Calculated properties

Q: What does HSE06 give for oxygen-vacancy–fluorine complex near the interface of an amorphous Al2O3 film on amorphous In3GaZn2O8 (at a depth of 0.4 Å in amorphous In3GaZn2O8 from interface 1) (remark: one site in one model; a lower structure may be missing; not checked against measurements)?
A: The DFT reaction energy of passivation against F2 molecules, EF at mid-gap in amorphous In3GaZn2O8 (negative values exothermic) is -2.56 eV and the E_reaction (passivation by HF, −1/2 H2) at EF = E_midgap of a-In3GaZn2O8, negative for exothermic is 0.34 eV.

Task: estimate the HISS result for oxygen-vacancy–fluorine complex near the interface of an amorphous HfO2 film on amorphous In3GaZn2O8 (at a depth of 2.9 Å in amorphous In3GaZn2O8 from interface 1) (remark: one site in one model; includes a wider rearrangement of the stack; a lower structure may be missing; not checked against measurements).
Answer: DFT reaction energy of passivation against F2 molecules, EF at mid-gap in amorphous In3GaZn2O8 (negative values exothermic) -3.20 eV and E_reaction (passivation by HF, −1/2 H2) at EF = E_midgap of a-In3GaZn2O8, negative for exothermic -0.16 eV

Task: estimate the HSE06 result for O vacancy with added F near the amorphous SiO2/amorphous InGaZnO4 interface (model 2) (at a depth of 0.5 Å in amorphous InGaZnO4 from interface 1) (remark: one site in one model; includes a wider rearrangement of the stack; a lower structure may be missing; not checked against measurements).
Answer: DFT reaction energy of passivation against F2 molecules, EF at mid-gap in amorphous InGaZnO4 (negative values exothermic) -3.65 eV and E_reaction (passivation by HF, −1/2 H2) at EF = E_midgap of a-InGaZnO4, negative for exothermic -0.75 eV

Task: estimate the HISS result for an N dangling bond (backed by two Si) with added F near the interface of nitrided SiO2 on Si(001) (at a depth of 2.0 Å in amorphous SiO2 from interface 2) (remark: one site in one model; the site was built around H, so may be tight; a lower structure may be missing; not checked against measurements).
Answer: ΔE_pass (molecular F2 reference, EF at Si midgap, negative if exothermic) -1.31 eV and reaction energy for passivation by HF with release of 1/2 H2 (EF at Si mid-gap, negative = exothermic) 1.73 eV

Task: estimate the HSE06 result for V_O + 2 F near the a-Al2O3/a-InGaZnO4 interface (at a depth of 0.2 Å in amorphous InGaZnO4 from interface 1) (remark: one site in one model; a lower structure may be missing; not checked against measurements).
Answer: DFT reaction energy of passivation against F2 molecules, EF at mid-gap in amorphous InGaZnO4 (negative values exothermic) -4.50 eV and passivation energy by reaction with 2 HF molecules and release of H2, negative if exothermic, Fermi level at midgap of amorphous InGaZnO4 1.31 eV

Task: estimate the r2SCAN result for an O vacancy with 2 added F atoms near the amorphous Al2O3/bixbyite In2O3(001) interface (at a depth of 1.9 Å in amorphous Al2O3 from interface 1) (remark: one site in one model; includes a wider rearrangement of the stack; a lower structure may be missing; not checked against measurements).
Answer: energy change on passivation, with atoms drawn from or returned to molecular F2 and the Fermi energy at the bandgap center of bixbyite-phase In2O3 (negative if energy is released) -5.14 eV and passivation reaction energy (negative if exothermic) from 2 HF, releasing H2 (Fermi level at mid-gap of bixbyite In2O3) 0.49 eV

Q: What does HSE06 give for oxygen-vacancy–fluorine complex near the interface of an amorphous Al2O3 film on amorphous InGaZn4O7 (at a depth of 1.0 Å in amorphous InGaZn4O7 from interface 1) (remark: one site in one model; a lower structure may be missing; not checked against measurements)?
A: The DFT reaction energy of passivation against F2 molecules, EF at mid-gap in amorphous InGaZn4O7 (negative values exothermic) is -3.52 eV and the E_reaction (passivation by HF, −1/2 H2) at EF = E_midgap of a-InGaZn4O7, negative for exothermic is -0.61 eV.

Task: estimate the r2SCAN result for oxygen-vacancy–fluorine complex near the interface of an amorphous HfO2 film on amorphous InGaZn4O7 (at a depth of 2.7 Å in amorphous InGaZn4O7 from interface 1) (remark: one site in one model; includes a wider rearrangement of the stack; a lower structure may be missing; not checked against measurements).
Answer: DFT reaction energy of passivation against F2 molecules, EF at mid-gap in amorphous InGaZn4O7 (negative values exothermic) -3.06 eV and E_reaction (passivation by HF, −1/2 H2) at EF = E_midgap of a-InGaZn4O7, negative for exothermic -0.25 eV